Computed values

compound & symmetry & system & method & remark & result & lab value \\
\hline
EuAgSF & P4/nmm & - & r2SCAN & - & spin polarization ratio near the Fermi energy 98.24 %; highest spin magnetic moment among all atomic sites 6.509 μ_B & - \\
Cs₂NaTiCl₆ & Fm-3m & - & SOGGA11 & - & spin polarization ratio near the Fermi energy 100 %; highest spin magnetic moment among all atomic sites 0.904 μ_B & - \\
Ce2PdPt5Al4 & Cmmm & on the lattice of Ca2PdPt5Al4 & r2SCAN & - & spin polarization ratio near the Fermi energy 52.14 %; highest spin magnetic moment among all atomic sites 0.998 μ_B & - \\
Mn₅Fe₂Co₃ & P4/mmm & - & SOGGA & - & spin polarization ratio near the Fermi energy 79.36 %; highest spin magnetic moment among all atomic sites 2.653 μ_B & - \\
CeAu₂Ga₂ & I4/mmm & - & PBEsol & - & spin polarization ratio near the Fermi energy 62.68 %; highest spin magnetic moment among all atomic sites 0.714 μ_B & - \\
Ni₈AgAu₃ & P-6m2 & - & r2SCAN & doubtful: two programs disagree under PBEsol & spin polarization ratio near the Fermi energy -70.79 % & - \\
Fe₆In₂SnPb₃ & Imm2 & external pressure of 9 GPa & PBEsol & not the ground state & spin polarization ratio near the Fermi energy -43.03 %; highest spin magnetic moment among all atomic sites 1.785 μ_B & - \\
Heusler Co₂MnGa & Fm-3m & - & SOGGA & - & spin polarization ratio near the Fermi energy 52.91 %; highest spin magnetic moment among all atomic sites 2.698 μ_B & ordered moment 3 μB (L21, for Mn) \\
DyPdCu3Au & R3m & - & PBEsol & - & spin polarization ratio near the Fermi energy -67.91 %; highest spin magnetic moment among all atomic sites 4.671 μ_B & - \\
pyrite-type MnTe₂ & Pa-3 & - & LDA & doubtful: differences from other cells or methods may come from unequal k-meshes, smearings or other settings & spin polarization ratio near the Fermi energy -31.38 % & - \\
rutile VO₂ & - & - & rMGGAC & - & spin polarization ratio near the Fermi energy 100 %; highest spin magnetic moment among all atomic sites 1.117 μ_B & - \\
MnSiN2 & P63/mmc & on the lattice of MnCN2 & rMS-RPBEl & doubtful & spin polarization ratio near the Fermi energy 25.31 % & - \\
PtSn₂V₂S₁₀ & P-3m1 & - & LDA & - & spin polarization ratio near the Fermi energy 64.01 %; highest spin magnetic moment among all atomic sites 1.059 μ_B & - \\
CuZrF6 & R-3 & - & AM05 & - & spin polarization ratio near the Fermi energy -97.53 %; highest spin magnetic moment among all atomic sites 0.743 μ_B & - \\
SrCaCoMoO6 & P42/m & - & PBEsol & doubtful: two programs disagree under PBEsol & spin polarization ratio near the Fermi energy -66.49 % & - \\
CaMnAl₆ & P4/mmm & - & PBEsol & doubtful & spin polarization ratio near the Fermi energy -23.02 % & - \\